Simulation summary

Task: estimate the hybrid DFT (HSE06) result for C_Si + H near the 4H-SiC/SiO2 interface (polar faces) (3.8 Å inside 4H-SiC from interface 2, SiO2/4H-SiC on the (000-1) C face) (remark: one site in one model; its depth differs with its charge; the passivant doesn't stay bonded at the defect; not checked against measurements).
Answer: E_bind of H (isolated-atom reference, positive = stable against loss of the atom), same charge +1 with and without the atom 3.61 eV

Q: What does HISS give for a V_N–H pair near the SiO2/GaN(1-100) heterointerface (distance from interface 1 into the GaN: 0.5 Å) (remark: one site in one model; the passivant doesn't stay bonded at the defect; not checked against measurements)?
A: The E_bind of H (isolated-atom reference, positive = stable against loss of the atom), same charge -1 with and without the atom is 2.20 eV.

Task: estimate the DFT (r2SCAN) result for defect complex of W_Ga and H near the interface of amorphous HfO2 on amorphous InGaZnO4 (2.8 angstroms inside the InGaZnO4 (amorphous) from interface 1) (remark: one site in one model; includes a wider rearrangement of the stack; an unsure charge correction; its depth differs with its charge; not checked against measurements).
Answer: E_bind of H (isolated-atom reference, positive = stable against loss of the atom), E_F at the amorphous InGaZnO4 VBM 4.58 eV, binding energy with respect to atomic H (positive = exothermic binding) at E_F = E_V + E_g/2 of amorphous InGaZnO4 3.82 eV and binding energy with respect to atomic H (positive = exothermic binding) at E_F = E_C of amorphous InGaZnO4 3.07 eV